First-principles data

Formula  Symmetry  System  Method  Remark  Result
ZnO (wurtzite), Ce content 4.17% of cation sites, compensating cation vacancies 4.17% of cation sites  -  zero stress, single Zn₄₄Ce₂O₄₈ SQS, monodomain state  GGA-PBEsol  not checked against measurements  elastic constant C11 184 GPa; elastic constant C12 109 GPa; elastic constant C13 99 GPa; elastic constant C33 206 GPa; elastic constant C44 35 GPa
reaction Ru(C2H5)Cp(CO)2* + H* → Ru(C2H5)(CO)2* + CpH* on Ru(10-11)  -  -  rev-vdW-DF2  this method missed its lab check; the saddle is only one stage's, and another may be higher; DFT didn't follow the whole path  activation energy Ea (reference: reactants adsorbed separately) 0.90 eV
dipalladium silicide (Pd₂Si)  #189  dissolved Ni, element-rich limits at μi = μi(pure element) or where a vacancy formation energy reaches zero, other compounds neglected  PBEsol on r²SCAN geometries  the same calculation in r2SCAN missed its lab check  activation energy for Pd-vacancy-mediated diffusion at equilibrium under Pd-rich conditions, referenced to the most stable site 3.08 eV; Q (V_Pd mechanism, equilibrium, Si-rich, from the most stable site) 1.89 eV
polar orthorhombic hafnium dioxide  #29  complex of a La-for-Hf substitution and the H interstitial, charge +1, spin 1/2, about C1 symmetry, nucleus: La with 8 O at 2.25 to 2.91 Å and 1 H at 2.87 Å, part of the defect, 2.3 Å from the atom with the most spin  HSE  a lower, rearranged state exists; the electron may be partly the host's own  Voronoi spin population of the atom 0.033 electrons; net s-electron spin within the atom's projector augmented-wave sphere 0.004 electrons; p-orbital spin population in the atom's PAW sphere 0.020 electrons; d contribution to the site's PAW-sphere spin magnetisation 0.007 electrons; f-projected spin magnetization within the atom's PAW sphere 0.005 electrons
vacant O site near the boundary between non-crystalline HfO₂ and non-crystalline In₃GaZn₂O₈  -  2.0 Å into the amorphous In3GaZn2O8 from interface 2, total charge 0, reaction: the O vacancy + H2 → 2 H on its cations  RPBE  one path at one site in one model; only one step of a longer route, starting from an intermediate; not checked against measurements  initial-state energy relative to the isolated neutral site and gas-phase H₂ 1.24 eV; transition-state energy relative to the isolated neutral site and gas-phase H₂ 2.01 eV
solution-phase equilibrium C₁₀H₁₆N₂O₈ + [Zr(OH)₂(H₂O)₆]²⁺ ⇌ [Zr(C₁₀H₁₄N₂O₈)(H₂O)₂]²⁺ + 6 H₂O (solvent: water)  -  ligand, in any protonation state: ethylenediaminetetraacetate  r²SCAN-D4/SMD//B3LYP-D4 with 12 explicit outer waters  not checked against measurements, and ωB97M-V/SMD's mean absolute error on binding constants is 2.5 log units; a species often fell apart among outer waters  base-10 logarithm of the equilibrium constant at 25 °C 14.4
atomic N adsorbed on Si-terminated NbSi₂(101̄2) precovered with 2.0 N per nm²  -  slab cell with a surface area of 1.53 nm²  RPBE//rev-vdW-DF2  the same calculation in rev-vdW-DF2 missed its lab check on clean surfaces; the surface itself rearranges; the search may have missed a lower arrangement of the layer  energy of formation from NH₃(g) and H₂(g) 0.09 eV; shift in adsorption energy vs. the clean surface (positive if weaker) 0.03 eV
lone Zr adatom at a step of Pt(100) whose edge runs along a close-packed row  -  -  RPBE  the adatom is metastable, as it's lower once it enters or rearranges the surface  E_step − E_terrace (adatom at the lower step edge) -0.410 eV
amorphous indium gallium zinc oxide with an atomic ratio of In:Ga:Zn = 2:3:1  -  O atom (bonded to 1 In, 1 Ga and 1 Zn at 1.85 to 2.09 Å), undefected host, quenched structure no. 3  HSE06 on r²SCAN geometries  such values missed their lab check; a learned potential made the glass  C_Q (e²qQ/h) of ¹⁷O 4.83 MHz
amorphous InGaO_x (In/Ga = 3/1)  -  O atom (bonded to 3 In; 3.04 Å from the defect) at an O vacancy (charge 0; the missing O was bonded to 3 In; nearest metals In at 1.6 Å, In at 2.2 Å, In at 2.6 Å, In at 2.8 Å and Ga at 3.0 Å)  HSE06 on r²SCAN geometries  such values missed their lab check; a learned potential made the glass  C_Q (e²qQ/h) of ¹⁷O 4.90 MHz
titanium disilicide (TiSi₂)  #70  randomly placed Ar atoms on Si sites, 9% of Si sites, equivalent to 6.2 per 100 total lattice sites  GGA-PBEsol  many defects may have changed form on relaxing  typical dNN(Ar–Ar) 2.81 Å; typical separation of Ar from its nearest Ti neighbour 2.53 Å; typical separation of Ar from its nearest Si neighbour 2.82 Å; typical dNN(Ti–Ti) 3.14 Å; typical separation of Ti from its nearest Si neighbour 2.53 Å; typical dNN(Si–Si) 2.49 Å
O vacancy near the SiO₂/4H-SiC(112̄0) interface  -  3.2 Å into the amorphous SiO2 from interface 1, total charge 0, reaction: Si-Si + H2 → Si-H + H-Si  r²SCAN  one path at one site in one model; may include a change elsewhere in the stack; not checked against measurements  initial-state energy relative to the isolated neutral site and gas-phase H₂ 0.02 eV; transition-state energy relative to the isolated neutral site and gas-phase H₂ 2.65 eV; EFS relative to neutral site + H₂(g) -0.05 eV
ZrSSe (S-Zr-Se from the bottom) on ZrS₂ bilayer in AbC BcA stacking  -  stacking sequence read from the bottom up, capital letters denote anions, lattice-matched by strain  LDA  not checked against measurements  total energy referenced to the AbC AbC stacking order 39.76 meV per unit cell; perpendicular distance between facing atomic planes of neighbouring layers 2.955 Å; electrostatic potential jump from the vacuum below to the vacuum above -47.0 mV; interlayer shear mode of rigid layers 7.8 1/cm; rigid-layer breathing mode frequency 36.4 1/cm
ionizing electron–Cr(CO)₄(OH₂) collision in the gas phase that yields the Cr(CO)₄ cation, a neutral H₂O fragment and 2 free electrons  -  -  ωB97M-V//ωB97X-D3(BJ)  not checked against measurements; far from the other functionals; a ground state's spin is unsure  0 K thermochemical threshold energy 7.23 eV
reaction Rh(C2H4)2(acac)* → Rh(C2H4)2* + acac* on Rh(111) precovered with 1.3 acac per nm²  -  1.57 nm² cell, acac: acetylacetonate  harmonic transition-state theory on optB88-vdW//rev-vdW-DF2  the same calculation in rev-vdW-DF2 missed its lab check on clean surfaces' barriers; any barrier to entering the layer is left out; may be too fast, as any rise to the separated fragments isn't counted  log10 of the reactive uptake coefficient at 300 °C, excluding site blocking by the layer 0.0
zirconium mononitride (ZrN)  #225  (111) slab, N atom 1.08 Å beneath the outermost atom on one side of a stepped slab, thickness 15.9 Å, in-plane cell 6.49 Å × 6.49 Å, cell angle 60°  r²SCAN  r2SCAN probably overstates the clean faces' magnetism  Bader charge -1.74 e; closest N-Zr contact 2.03 Å; magnetic moment on the atom 0.01 μB